Q: What does r2SCAN on r2SCAN+rVV10 geometries give for a surface O atom (bonded to O and 2 Zn; 2.2 Å below the adsorbate-free surface's top heavy atom; one of 2 alike) beside reacted F2 (split into 2 × F (on Zn)) on fluorinated wurtzite ZnO(10-10) with 11.9 F per nm² (coverage 0.75 per nm²) (remark: the surface is metastable, as it has a lower form; other products may be lower)?
A: The Bader charge on O in the ground state is -0.68 e and the peak-to-peak variation of the initial-state oxygen 1s shift among like atoms is 0.24 eV.

Q: What does r2SCAN on r2SCAN+rVV10 geometries give for a surface O atom (bonded to 3 Y, and to Mo of the adsorbate; 0.2 Å below the adsorbate-free surface's top heavy atom) beside reacted MoO2Cl2 (split into ClMoO2 (on O and Y) and Cl (on Y)) on fluorinated (111) surface of cubic bixbyite Y2O3 with 3.1 bridging F atoms per nm² (coverage 0.52 per nm²) (remark: other products may be lower)?
A: The Bader charge on O in the ground state is -1.20 e and the Bader charge of O with the core hole (hole charge included) is -0.75 e.

Q: What does r2SCAN on r2SCAN+rVV10 geometries give for a surface O atom (bonded to H and Hf, and to Ta of the adsorbate; donating an H bond to O; 1.7 Å below the adsorbate-free surface's top heavy atom) beside the adsorbed product of the step O-H* + TaCl5 → O-TaCl4* + HCl on amorphous HfO2 surface with OH at an areal density of 6.7 nm⁻² (coverage 0.84 per nm²) (remark: one small patch, and a learned potential made the glass; the product may have lower forms)?
A: The Bader charge on O in the ground state is -1.33 e and the Bader charge of O with the core hole (hole charge included) is -0.89 e.

Task: estimate the r2SCAN on r2SCAN+rVV10 geometries result for a surface O atom (bonded to 2 H and Ga; donating an H bond to Br; 0.2 Å below the adsorbate-free surface's top heavy atom) beside reacted HBr (split into Br (on Ga) and H (on O)) on hydroxylated β-Ga2O3(010), with 5.8 terminal OH and 5.8 bridging OH per nm² (coverage 0.73 per nm²) (remark: other products may be lower).
Answer: Bader charge on O in the ground state -1.32 e and Bader charge of O with the core hole (hole charge included) -1.24 e